{"compound": "BaSrAg4", "space_group": "Immm, No. 71", "system": "on the lattice of BaSrCu4", "method": "DFT-r2SCAN", "lowest optical phonon at the zone centre (negative if imaginary) [cm⁻¹]": -37.94}
{"compound": "ZrCuAg2", "space_group": "I-4m2, No. 119", "method": "HSE12s", "density of states within about 0.2 eV of the Fermi level [states/eV per atom]": 0.737, "mean Fermi velocity [10⁵ m/s]": 4.434}
{"compound": "Ru2Al2Ge", "space_group": "P-3m1, No. 164", "system": "on the lattice of Co2Al2Ge", "method": "DFT-r2SCAN", "lowest optical phonon at the zone centre (negative if imaginary) [cm⁻¹]": 109.8}
{"compound": "Mg3Sc4Hf", "space_group": "P4/mmm, No. 123", "method": "rVV10", "density of states within about 0.2 eV of the Fermi level [states/eV per atom]": 1.182}
{"compound": "AuSn2Bi3", "space_group": "Cc, No. 9", "method": "DFT-r2SCAN", "density [g/cm³]": 7.880, "mean distance to the nearest neighbour [Å]": 2.824, "lattice constant a [Å]": 8.132, "lattice constant b [Å]": 14.26, "lattice constant c [Å]": 8.173, "β of the conventional cell [°]": 109.2}
{"compound": "γ''-NbNi3", "space_group": "I4/mmm", "system": "+1% uniaxial strain along [110], other dimensions held", "method": "PET-OMat-S (machine-learned potential)", "energy relative to the unstrained cell [meV/atom]": 1.273, "uniaxial stress, positive in tension [GPa]": 3.256}
{"compound": "ZnCd2STe2", "space_group": "P3m1, No. 156", "method": "PBEsol+SOC", "volume [Å³ per atom]": 28.9}
{"compound": "Mg3CdPt4In4", "space_group": "P-43m", "method": "PET-OMAD-S (machine-learned potential)", "transverse speed of sound in a polycrystal [km/s]": 1.492, "elastic Debye temperature [K]": 182.1}
{"compound": "Ga4AlP4Sb", "space_group": "Imm2, No. 44", "method": "PBEsol+D3(BJ)", "hole mass (harmonic mean over directions) [m_e]": 0.303}
{"compound": "CdB2TiO6", "space_group": "R-3, No. 148", "method": "DFT-r2SCAN", "lowest optical phonon at the zone centre (negative if imaginary) [cm⁻¹]": 146.5, "mean electronic relative permittivity": 4.281, "long-wavelength refractive index (mean over directions)": 2.069, "birefringence (extraordinary less ordinary index)": -0.185}
{"compound": "Sc3IrGaAl2Ge2", "space_group": "Amm2, No. 38", "method": "DFT (LDA)", "formation energy [eV per atom]": -0.91}
{"compound": "L21 CrCo2Al", "system": "+2% biaxial strain in the (001) plane, other dimensions held", "method": "DFT-PBEsol", "magnetic moment [μB per atom]": 0.75, "observed": "unstrained CrCo2Al (Fm-3m): saturation moment per atom = 0.388 μB (ground state)"}